formula  symmetry  system  functional  remark  result  expt.
CdHg2Se2Te  Cmc21  -  PBEsol  -  ΔE_f -0.28 eV/atom  -
Ag3 Au2(001) surface  C2/m, No. 12  4.5 Å thick film  MS1  -  electron work function 4.42 eV  -
calcium hexafluorotitanate(001) surface  Fm-3m, No. 225  8.2 Å thick film  HSE06  -  mean distance to the closest neighbouring atom 1.898 Å; z_max − z_min of the slab's atomic positions 8.045 Å; minimum interatomic distance 1.756 Å  -
La1 Ni1 O4 Sr1  I4mm, No. 107  -  r2SCAN+rVV10  -  D(E) averaged from about 0.4 eV below to about 0.4 eV above E_F 0.118 states/eV per atom; spin polarization ratio near the Fermi energy 92.55 %; largest local magnetic moment (spin contribution) 1.005 μB  -
Cd1 Pb1 S1 Te1(11-20) surface  R3m, No. 160  4.2 Å thick film  HSE06@PBE  -  electron affinity χ 3.17 eV  -
Bi2 Pd1 Y6  P31m, No. 157  -  r2SCAN+rVV10+SOC  -  D(E) averaged from about 0.4 eV below to about 0.4 eV above E_F 1.140 states/eV per atom  -
Mg1 Pt2 Sr1 Zn1  I-4m2, No. 119  -  PBEsol  -  volume per atom 20.1 Å^3/atom  -
magnesium orthogermanate  Fd-3m, No. 227  -  LDA  -  computed widest band gap in the vicinity of the Fermi level 3.434 eV; computed E_LUMO − E_HOMO 3.434 eV  Mg2GeO4 (spinel, Fd-3m): optical gap 5.1 eV (film, spectroscopic ellipsometry)
orthorhombic silicon disulfide  Ibam, No. 72  Rh(Si) defect, Rh doping level: 10%  HSE06  doubtful  computed widest band gap in the vicinity of the Fermi level 1.429 eV  -
C1 Se2 Ta1 V1  P3m1, No. 156  -  LDA  -  D(E) averaged from about 0.2 eV below to about 0.2 eV above E_F 0.226 states/eV per atom  -
ordered In1.5Ga0.5S3  P1, No. 1  -  PBEsol  -  volume per atom 24.8 Å^3/atom  -
hafnium tritelluride  P21/m, No. 11  W(Hf) defect, substituted fraction x = 1/8  r2SCAN  -  D(E) averaged from about 0.4 eV below to about 0.4 eV above E_F 0.281 states/eV per atom  -
Ca1 O4 Ti2  Cmcm, No. 63  P(O) defect (next to 2 Ca and 3 Ti), substituted fraction x = 1/24  HSE06  -  energy of substitution 6.79 eV  -
Ba1 In1 Pt4  F-43m, No. 216  neutral V(Ba) defect, 24-atom supercell  PBEsol  -  D(E) averaged from about 0.4 eV below to about 0.4 eV above E_F 0.619 states/eV per atom  -
Ta4Mo  I4/mmm  -  r2SCAN  -  lattice parameter a 3.255 Å; lattice parameter c 16.50 Å; density ρ 15.57 g cm⁻³; mean distance to the closest neighbouring atom 2.809 Å; minimum interatomic distance 2.786 Å  -
YAlO3  Pnma  Pd substituting for Al, 25% Pd  HSE06  -  lattice parameter a 5.513 Å; lattice parameter b 7.385 Å; lattice parameter c 5.225 Å; average distance from the impurity site to the 6 nearest atoms 2.067 Å; ΔV_atom/V_atom 4.958 %  -